| Formula | Symmetry | System | Functional | Remark | Result |
|---|---|---|---|---|---|
| TaWSe3Te | P3m1 | - | r²SCAN+rVV10 | without LO-TO splitting | top zone-centre optical mode 293 cm-1 |
| trigonal MgLaAg2Ga2 | P-3m1 | - | DFT (r2SCAN) | - | calculated bandgap energy 0.00 eV |
| orthorhombic In2SeBrCl3 | Fmm2 | - | hybrid DFT (HSE06) | - | mean atomic volume 33.5 Å^3/atom |
| cubic Co3PdMn4 | Im-3m | - | DFT-PBEsol | without LO-TO splitting | top zone-centre optical mode 324 cm-1 |
| tetragonal Ba4GeP | P4/mmm | - | hybrid DFT (HSE06) | - | bulk modulus 27 GPa |
| tetragonal FrTl2NbS4 | I-42m | - | DFT-PBEsol | - | average high-frequency dielectric constant 5.832; long-wavelength refractive index n∞ averaged over polarisation directions 2.415; birefringence Δn (ne − no) -0.389 |
| tetragonal TiNbAu | P4/nmm | - | SevenNet-l3i5 (machine-learned potential) | - | G_VRH 20.11 GPa; isotropic Young's modulus in the Voigt–Reuss–Hill (VRH) scheme 57.45 GPa; elastic constant C11 147.9 GPa; elastic constant C12 116.0 GPa; elastic constant C13 132.6 GPa; elastic constant C33 175.1 GPa |
| CsK3S2 | P-4m2 | - | DFT-PBEsol | - | hole effective mass mh* harmonically averaged over directions 2.073 m₀; G_VRH 7.32 GPa; isotropic Young's modulus in the Voigt–Reuss–Hill (VRH) scheme 19.40 GPa; elastic constant C11 28.86 GPa; elastic constant C12 15.70 GPa |
| trigonal Ca2MgTe3 | P-3m1 | - | GLLB-SC | - | hole effective mass mh* harmonically averaged over directions 0.423 m₀ |
| orthorhombic Sc2InN3 | Pmmm | - | hybrid DFT (HSE06) | - | cell length a 3.213 Å; b lattice parameter 4.557 Å; c-axis length 9.607 Å; density 5.826 g/cm^3; mean nearest-neighbor separation 2.256 Å |
| Y2CuAl3 | Cm | - | hybrid DFT (HSE06) | - | lowest zone-centre optic mode frequency (negative when imaginary) 81.71 cm-1 |
| Fe6Co3Ni | Amm2 | - | PET-OMat-S (machine-learned potential) | - | G_VRH 67.42 GPa; isotropic Young's modulus in the Voigt–Reuss–Hill (VRH) scheme 178.5 GPa; highest Gamma-point phonon wavenumber of the calculated cell 304.0 cm-1; ν_VRH 0.324; polycrystalline longitudinal elastic wave velocity vl 5.583 km/s; transverse sound velocity vt of the polycrystalline aggregate 2.849 km/s |
| Sr2PtAuN | P4/mmm | - | hybrid DFT (HSE06) | doubtful: it includes the strain energy of another functional's geometry | ΔHf -0.65 eV atom⁻¹ |
| orthorhombic MgTiAu4 | Cmmm | - | DFT (r2SCAN) | - | cell length a 4.841 Å; b lattice parameter 8.676 Å; c-axis length 4.864 Å; density 13.98 g/cm^3; mean nearest-neighbor separation 2.789 Å |
| orthorhombic HfPSe | Immm | - | PET-OMat-S (machine-learned potential) | - | ΔHf -1.07 eV atom⁻¹ |
| orthorhombic beryllium silicon nitride | - | +0.8% biaxial strain parallel to (001) | DFT (r2SCAN) | - | static k value 8.6 |
| Ni2CuAl3 | Cmmm | at 5 GPa | HISS | - | calculated bandgap energy 0.00 eV |
| tetragonal Zr2Zn | I4/mmm | - | DFT-PBEsol | - | density of states within about 0.2 eV of the Fermi energy 1.090 states/eV per atom; mean Fermi speed 3.277 10⁵ m/s |
| Ca3Zn2P4 | C2/m | - | PET-MAD-S 1.6 (machine-learned potential) | - | bulk modulus 62 GPa |
| tetragonal ordered HgSe0.2Te0.8 | I-4 | - | PBE0-1/3 | - | calculated lowest direct bandgap 0.804 eV |
| trigonal Hf3C2N | P-3m1 | - | hybrid DFT (HSE06) | - | density of states within about 0.2 eV of the Fermi energy 0.127 states/eV per atom |
| orthorhombic KTlInTaSe4 | I222 | - | PET-OMAD-S+D3(BJ) (machine-learned potential) | - | mean atomic volume 27.5 Å^3/atom |
| 1T-chromium ditelluride | - | - | BEEF-vdW | - | density of states within about 0.2 eV of the Fermi energy 0.524 states/eV per atom; mean Fermi speed 5.075 10⁵ m/s; near-EF spin polarization 41.43 %; maximum atom-resolved spin moment 2.863 μ_B |
| cubic LuRu | Pm-3m | - | HSEsol+SOC | - | density of states within about 0.2 eV of the Fermi energy 0.473 states/eV per atom; mean Fermi speed 8.955 10⁵ m/s |